Computed values

Compound; Case; Method; Remark; Result
aminated monoclinic HfO2(001), with 3.8 bridging NH2 and 3.8 bridging OH per nm²; C atom (bonded to 2 H, O and C) of intact adsorbed EtOH, coverage 0.95 per nm²; HSE06 ΔSCF on r2SCAN+rVV10 geometries; "not checked against measurements; the surface is metastable, as it has a lower form"; core-level C 1s binding-energy shift (relative to C bonded to 2 H, O and C in gaseous EtOH) -0.53 eV
α-cristobalite SiO2(101) with 2.4 OSiMe3 and 2.4 OH per nm²; "C atom (in C5H5F3O2; bonded to 3 F and C) of reacted trifluoroacetylacetone (enol) (turned into C6H8F3O2 (with CH3 from the slab, on Si)), coverage 0.61 per nm²"; PBEsol ΔSCF on r2SCAN+rVV10 geometries; "not checked against measurements; one of several forms of this termination; other products may be lower"; core-level C 1s binding-energy shift (relative to C bonded to 3 F and C in gaseous Htfac) -1.54 eV